Computed values

rev-vdW-DF2//r²SCAN+rVV10 run on MeOH adsorbed on Ge(111), with one H on each top Ge atom, molecular adsorption, coverage 0.80 nm⁻² (remark: not checked against measurements) finished: adsorbate binding energy E_b (more negative = stronger binding) = -0.17 eV
RPBE//rev-vdW-DF2 run on N2 on the (0001) surface of ruthenium precovered with 4.9 C2H5 species per nm², cell cross-section 1.02 nm^2 (remark: the same calculation in rev-vdW-DF2 missed its lab check on clean surfaces; the layer has a lower arrangement that the search missed; the search may have missed a lower arrangement of the layer) finished: adsorption energy ΔE_ads (exothermic negative) = -0.03 eV, change in adsorption energy relative to the clean surface (positive = weaker binding) = 0.28 eV
rev-vdW-DF2//r²SCAN+rVV10 run on aniline adsorbed on GaAs(100)-(2×2), ending in As-S pairs, molecular adsorption, coverage 0.78 nm⁻² (remark: not checked against measurements) finished: adsorbate binding energy E_b (more negative = stronger binding) = -0.62 eV
RPBE-D3//r²SCAN+rVV10 run on HfCp(NMe2)3 adsorbed on hydroxylated β-Ga2O3(010), with 5.8 terminal OH and 5.8 bridging OH per nm², molecular adsorption, coverage 0.73 nm⁻² (remark: not checked against measurements; at best metastable, as a reacted form is lower in r2SCAN+rVV10) finished: adsorbate binding energy E_b (more negative = stronger binding) = -1.13 eV
rev-vdW-DF2//r²SCAN+rVV10 run on NO adsorbed on hydroxylated bixbyite In2O3(111), with 3.4 bridging OH per nm², coverage 0.56 per nm², intact (remark: not checked against measurements) finished: adsorbate binding energy E_b (more negative = stronger binding) = -0.37 eV
rev-vdW-DF2//r²SCAN+rVV10 run on SF6 on clean Si0.5Ge0.5(100)-p(2×2) with buckled dimers, molecular adsorption, coverage 0.82 nm⁻² (remark: the same calculation in r2SCAN+rVV10 missed its lab check; one random arrangement of the alloy; at best metastable, as a reacted form is lower in r2SCAN+rVV10) finished: adsorbate binding energy E_b (more negative = stronger binding) = -0.23 eV
ωB97M-V//r²SCAN+rVV10 run on WCl6 adsorbed on the clean m-HfO2(-111) surface, molecular adsorption, coverage 0.76 nm⁻² (remark: not checked against measurements; at best metastable, as a reacted form is lower in r2SCAN+rVV10; a bond of the surface opens) finished: adsorbate binding energy E_b (more negative = stronger binding) = -2.04 eV
rev-vdW-DF2//r²SCAN+rVV10 run on EtOH adsorbed on graphite(0001), molecular adsorption, coverage 0.77 nm⁻² finished: adsorbate binding energy E_b (more negative = stronger binding) = -0.28 eV
r²SCAN+rVV10 run on GaMe3 adsorbed on fluorinated bixbyite Y2O3(111), with 9.3 F per nm², molecular adsorption, coverage 0.52 nm⁻² (remark: not checked against measurements; one of several forms of this termination) finished: adsorbate binding energy E_b (more negative = stronger binding) = -1.50 eV
vdW-DF2 run on SiMe3(NHSiMe3) adsorbed on θ-TaN(0001), with a full layer of NH in the places of the next N, coverage 1.12 per nm², intact (remark: not checked against measurements; an idealized termination) finished: adsorbate binding energy E_b (more negative = stronger binding) = -0.68 eV
HSE06-D3//r²SCAN+rVV10 run on EtSH adsorbed on α-cristobalite SiO2(101) with 4.9 NH2 per nm², coverage 0.61 per nm², intact (remark: not checked against measurements; the surface is metastable, as it has a lower form) finished: adsorbate binding energy E_b (more negative = stronger binding) = -0.58 eV
RPBE//rev-vdW-DF2 run on Rh(EtCp)(CO)2 adsorbed on Rh(111) precovered with 7.6 CO per nm², cell cross-section 1.57 nm^2 (remark: the same calculation in rev-vdW-DF2 missed its lab check on clean surfaces) finished: adsorption energy ΔE_ads (exothermic negative) = -0.14 eV
HSE06-D3//r²SCAN+rVV10 run on SiMe3(NHSiMe3) adsorbed on bare GaN(10-10), coverage 0.55 per nm², intact (remark: not checked against measurements; at best metastable, as a reacted form is lower in r2SCAN+rVV10) finished: adsorbate binding energy E_b (more negative = stronger binding) = -1.91 eV
optB88-vdW//rev-vdW-DF2 run on surface-bound CH3NCH2 on aluminum-terminated NiAl(100) (remark: the same calculation in rev-vdW-DF2 missed its lab check) finished: adsorption energy ΔE_ads (exothermic negative) = -2.77 eV, formation energy relative to CH4(g), NH3(g) and H2(g) = 0.28 eV
rev-vdW-DF2//r²SCAN+rVV10 run on RuCp2 adsorbed on hydroxylated α-Al2O3(0001), with 5.1 terminal OH and 5.1 bridging OH per nm², coverage 0.73 per nm², intact (remark: not checked against measurements; a bond of the surface opens) finished: adsorbate binding energy E_b (more negative = stronger binding) = -0.84 eV
ωB97M-V//r²SCAN+rVV10 run on BCl3 adsorbed on bare rutile GeO2(110), coverage 0.93 per nm², intact (remark: not checked against measurements; depends on the slab's thickness; at best metastable, as a reacted form is lower in r2SCAN+rVV10) finished: adsorbate binding energy E_b (more negative = stronger binding) = -0.82 eV